Calculated properties

Compound	Case	Method	Remark	Result
H3O⁺-mediated In–As bond hydrolysis in InCl2(H2O)–AsH2 (InAs cluster model) in aqueous solution	3 extra explicit H2O, [etchant] = 1 M, hydrolysis pathway	ωB97M-V/C-PCM//B3LYP-D4	this method missed its lab check; the vibrations don't confirm a saddle; includes the metal's uptake of water; the metal may hold too few waters	Gibbs free energy change ΔG on going from the separated reactants to the second TS (In–As scission) at 25 °C 45.1 kJ/mol
the aqueous cleavage of the Si-O bond of Si(OH)3-OSiF3 (a cluster model of SiO2) by water	3 further explicit waters, in pure water, associative path	r2SCAN-D4/SMD//B3LYP-D4	this method missed its lab check; in ωB97M-V/SMD it lies below a neighboring minimum, so is no barrier from that side	G_rel of the 2nd TS (H transfer, 25 °C, reference: reactants at infinite separation) 34.5 kJ/mol
aqueous cleavage of the Si-O bond of Si((CH2)3NH2)(OH)2-OSiH3 (a cluster model of a low-k film or a silane's monolayer) by water	associative mechanism, in pure water, 3 extra water molecules treated explicitly	ωB97M-V/C-PCM//B3LYP-D4	this method missed its lab check; in ωB97M-V/SMD it lies below a neighboring minimum, so is no barrier from that side	G_rel of the 2nd TS (H transfer, 25 °C, reference: reactants at infinite separation) 60.1 kJ/mol
the aqueous cleavage of the Si-N bond of Si(NH2)2-NH in the ring Si(NH2)2NH(SiH2NH) (a cluster model of silicon nitride) by HF with H3O⁺	3 further explicit waters, etchant at 1 mol/L, its parts already together, associative path	PBE0-D3(BJ)/SMD//B3LYP-D4	this method missed its lab check; in ωB97M-V/SMD it lies below a neighboring minimum, so is no barrier from that side	G_rel of the 2nd TS (H transfer, 25 °C, reference: reactants at infinite separation) -70.7 kJ/mol
oxidative attack of aqueous HO2⁻ on the Si–H bond of SiF3-H	3 more waters included explicitly, 1 mol dm⁻³ etchant, oxidation proceeds stepwise	ωB97M-V/SMD//B3LYP-D4	this method missed its lab check; probably too high, as this functional overestimates saddles with a long O-O bond	ΔG(TS2) vs. separated reactants (H–O forming, Si–H and O–O breaking, 25 °C) 14.8 kJ/mol
aqueous cleavage of the Si-O bond of Si(OH)2-O in the ring Si(OH)2O(SiH2O) (a cluster model of strained SiO2) by water	associative mechanism, in pure water, 3 extra water molecules treated explicitly	DLPNO-CCSD(T)/CBS//B3LYP-D4 plus ωB97M-V/SMD solvation	this method missed its lab check; in ωB97M-V/SMD it lies below a neighboring minimum, so is no barrier from that side	G_rel of the 2nd TS (H transfer, 25 °C, reference: reactants at infinite separation) 19.3 kJ/mol
the aqueous cleavage of the Si-C bond of Si(CH3)3-CH3 (a cluster model of a low-k organosilicate) by water	3 further explicit waters, in pure water, dissociative path	DLPNO-CCSD(T)/CBS//B3LYP-D4 plus ωB97M-V/SMD solvation	this method missed its lab check; no saddle was found, so a constrained structure stands in for it	ΔG‡ of TS2 (Si–O bond making with H transfer, 25 °C) measured from the separated reactants 225.4 kJ/mol
aqueous Si-O hydrolysis of low-k OSG (cluster model Si(OSiH3)2(CH3)-OSiH3)	associative mechanism, in pure water, 3 extra water molecules treated explicitly	LC-ωPBE-D3(BJ)/SMD//B3LYP-D4	this method missed its lab check; in ωB97M-V/SMD it lies below a neighboring minimum, so is no barrier from that side	G_rel of the 2nd TS (H transfer, 25 °C, reference: reactants at infinite separation) 103.1 kJ/mol
the aqueous oxidation of the Si-Si bond of SiHF-Si on an edge of a ten-atom cage cut from silicon and capped with H, as on a (100) face (a cluster model of silicon) by peracetic acid	3 further explicit waters, etchant at 1 mol/L, multistep oxidation	PBE0-D3(BJ)/SMD//B3LYP-D4	this method missed its lab check; a structure keeps a stray imaginary mode	TS2 free energy at 25 °C referenced to infinitely separated reactants (Si-O bond making, Si-Si and O-O bond breaking, 2 H transfers) 60.5 kJ/mol
Si–N bond cleavage by F⁻ in the silicon nitride cluster model SiF3-NHSiH3 in aqueous solution	no further explicit waters, etchant at 1 mol/L, associative path	PBE0-D3(BJ)/SMD//B3LYP-D4	this method missed its lab check; no saddle was found, so a constrained structure stands in for it; with so few waters the separated reactants lie too high, so the etchant seems too reactive	Gibbs free energy change ΔG on going from the separated reactants to the second TS (Si–N scission) at 25 °C 107.8 kJ/mol
hydrolysis of the Si–F bond in SiH2(SiH3)–F (a cluster model of halogen-etched silicon) in aqueous solution	associative mechanism, in pure water, 3 extra water molecules treated explicitly	DLPNO-CCSD(T)/CBS//B3LYP-D4 plus ωB97M-V/SMD solvation	this method missed its lab check; in ωB97M-V/SMD it lies below a neighboring minimum, so is no barrier from that side	ΔG(TS2, 2 H transfers) vs. separated reactants at 25 °C 81.0 kJ/mol; ΔG‡(TS3) relative to separated reactants (Si–F scission + 2 H transfers, 25 °C) 83.5 kJ/mol
aqueous cleavage of the Si-Si bond of SiH2-SiH2 in the ring SiH2(SiH2)4 (a cluster model of amorphous silicon) by F⁻	1 M etchant, 3 more waters treated explicitly, associative channel	ωB97M-V/SMD//B3LYP-D4	this method missed its lab check; no saddle was found, so a constrained structure stands in for it; in ωB97M-V/SMD it lies below a neighboring minimum, so is no barrier from that side	Gibbs free energy of TS2 (Si–Si bond cleavage) relative to the separated reactants at 25 °C 67.0 kJ/mol; Gibbs energy ΔG of transition state 3 (silicon–oxygen bond formation) at 25 °C with respect to the reactants at infinite separation 69.7 kJ/mol
Ga–O bond scission in Ga(OH)2(H2O)–OSn(OH)3 (cluster model of In-, Ga-, Zn- or Sn-based oxides like IGZO or ITO) by HCl in water	3 additional explicit water molecules, 1 M preassociated etchant, incoming ligand binds to the metal first	ωB97M-V/C-PCM//B3LYP-D4	this method missed its lab check; the vibrations don't confirm a saddle; includes the metal's uptake of water; the metal may hold too few waters; forms with a further bridge, which can be much lower, were left out	Gibbs free energy change ΔG on going from the separated reactants to the second TS (Ga–O scission) at 25 °C -97.8 kJ/mol
the aqueous cleavage of the Si-N bond of Si(NHSiH3)3-NH2 (a cluster model of silicon nitride) by F⁻	3 further explicit waters, etchant at 1 mol/L, associative path	PBE0-D3(BJ)/SMD//B3LYP-D4	this method missed its lab check; in ωB97M-V/SMD it lies below a neighboring minimum, so is no barrier from that side	G_rel of the 2nd TS (H transfer, 25 °C, reference: reactants at infinite separation) 39.1 kJ/mol
aqueous-phase hydrolysis of the Ga-As linkage by water in the Ga(OH)2(H2O)-AsH2 cluster representing GaAs	hydrolysis in pure water, 3 additional explicit water molecules	DLPNO-CCSD(T)/CBS//B3LYP-D4 plus ωB97M-V/SMD solvation	this method missed its lab check; no saddle was found, so a constrained structure stands in for it; includes the metal's uptake of water; the metal may hold too few waters	Gibbs free energy change ΔG on going from the separated reactants to the second TS (Ga–As scission) at 25 °C 90.1 kJ/mol
aqueous cleavage of the Si-Si bond of Si(BH3⁻)(SiH3)(OH)-SiH3 (a cluster model of silicon with boron) by OH⁻	1 M etchant, 3 more waters treated explicitly, associative channel	LC-ωPBE-D3(BJ)/SMD//B3LYP-D4	this method missed its lab check; in ωB97M-V/SMD it lies below a neighboring minimum, so is no barrier from that side; continuum solvation is poor at so high a charge	Gibbs free energy of TS2 (Si–Si bond cleavage) relative to the separated reactants at 25 °C 82.1 kJ/mol
aqueous cleavage of the Si-Si bond of Si(OSiH3)(SiH3)2-SiH3 (a cluster model of silicon under its native oxide) by F⁻	1 M etchant, 3 more waters treated explicitly, associative channel	r2SCAN-D4/SMD//B3LYP-D4	this method missed its lab check; no saddle was found, so a constrained structure stands in for it	Gibbs free energy of TS2 (Si–Si bond cleavage) relative to the separated reactants at 25 °C 74.0 kJ/mol
HF-mediated Ge–O bond breaking with H3O⁺ participation in the oxidized-SiGe model compound Ge(OH)3-OSiH3 in water	reactants plus 3 explicit H2O, preformed etchant complex conc. 1 M, associative mechanism	DLPNO-CCSD(T)/CBS//B3LYP-D4 plus ωB97M-V/SMD solvation	this method missed its lab check; in ωB97M-V/SMD it lies below a neighboring minimum, so is no barrier from that side	G_rel of the 2nd TS (H transfer, 25 °C, reference: reactants at infinite separation) 37.2 kJ/mol
aqueous reaction in which HF breaks the Ge-Ge bond of the Ge model cluster Ge(GeH3)2(OH)-GeH3	direct reaction in 1 M etchant without forming an adduct, 3 extra explicit solvent waters	PBE0-D3(BJ)/SMD//B3LYP-D4	this method missed its lab check; in ωB97M-V/SMD it lies below a neighboring minimum, so is no barrier from that side	G_rel of the 2nd TS (H transfer, 25 °C, reference: reactants at infinite separation) 125.3 kJ/mol
aqueous cleavage of the Ge-O bond of GeH(GeH3)2-OH (a cluster model of germanium) by F⁻	1 M etchant, 3 more waters treated explicitly, associative channel	LC-ωPBE-D3(BJ)/SMD//B3LYP-D4	this method missed its lab check; in ωB97M-V/SMD it lies below a neighboring minimum, so is no barrier from that side	G_rel of the 2nd TS (H transfer, 25 °C, reference: reactants at infinite separation) 76.0 kJ/mol
aqueous etching reaction in which HF acts with HCl to split the Si–N bond of Si(NH2)2(OH)-NHSiH3 (a model cluster for Si3N4)	reactants plus 3 explicit H2O, preformed etchant complex conc. 1 M, associative mechanism	ωB97M-V/C-PCM//B3LYP-D4	this method missed its lab check; the vibrations don't confirm a saddle	G_rel(TS2) at 25 °C (Si–O bond making, isolated reactants = 0) -91.5 kJ/mol
H3O⁺-mediated Ga–As bond hydrolysis in Ga(OH)2(H2O)–AsH2 (GaAs cluster model) in aqueous solution	1 further explicit water, etchant at 1 mol/L, hydrolysis	ωB97M-V/SMD//B3LYP-D4	this method missed its lab check; the vibrations don't confirm a saddle; includes the metal's uptake of water; the metal may hold too few waters; with so few waters the separated reactants lie too high, so the etchant seems too reactive	Gibbs free energy change ΔG on going from the separated reactants to the second TS (Ga–As scission) at 25 °C 4.0 kJ/mol
aqueous cleavage of the Si-Si bond of Si(SiH3)(CH3)(OH)-SiH3 (a cluster model of silicon with carbon) by water	direct pathway with no adduct intermediate, in pure water, 3 extra water molecules treated explicitly	DLPNO-CCSD(T)/CBS//B3LYP-D4 plus ωB97M-V/SMD solvation	this method missed its lab check; in ωB97M-V/SMD it lies below a neighboring minimum, so is no barrier from that side	ΔG(TS2, 2 H transfers) vs. separated reactants at 25 °C 90.3 kJ/mol
aqueous cleavage of the Si-As bond of SiH2(OH)-AsH2 (a cluster model of arsenic-doped silicon) by water	direct pathway with no adduct intermediate, in pure water, 3 extra water molecules treated explicitly	ωB97M-V/C-PCM//B3LYP-D4	this method missed its lab check; in ωB97M-V/SMD it lies below a neighboring minimum, so is no barrier from that side	G_rel of the 2nd TS (H transfer, 25 °C, reference: reactants at infinite separation) 44.7 kJ/mol